Calculated properties

clean monoclinic HfO2(-111) slab, Cl atom (in Cl4Nb; bonded to Nb, and to Hf of the surface; one of 3 alike) of reacted NbCl5 (split into Cl4Nb (on Hf and O) and Cl (on Hf)), at a coverage of 0.76/nm² / r²SCAN ΔSCF on r²SCAN+rVV10 geometries (remark: its lab check passed, but had no case like this; other products may be lower) / Cl 2p3/2 binding energy (referenced to the vacuum level of the adsorbate-free surface, calibrated to one measured line) 203.92 eV